Calculated properties

HSE06 hybrid DFT predicts that a regular Si–Si bond with 2 extra F near the interface of SiO2 on Si0.75Ge0.25(001) strained to the silicon lattice (1.5 Å from interface 1 on the Si0.75Ge0.25 side) (remark: one site in one model; one charge is only metastable; includes a wider rearrangement of the stack; its depth differs with its charge; this method missed its lab check) has a trap energy ET − EV for the +2/0 transition, with respect to the Si0.75Ge0.25 valence band of -0.33 eV and a trap energy ET − EV for the +1/0 transition, with respect to the Si0.75Ge0.25 valence band of -0.66 eV.
HISS predicts that Cu on Si's site near the interface of pseudomorphic Si0.75Ge0.25 on Si(001) (2.0 Å into the Si from interface 1, at a site bonded to 4 Si) (remark: one site in one model; one charge is only metastable) has a trap energy ET − EV for the +1/0 transition, with respect to the Si0.75Ge0.25 valence band of -0.08 eV and a trap energy ET − EV for the -2/-3 transition, with respect to the Si0.75Ge0.25 valence band of 1.33 eV.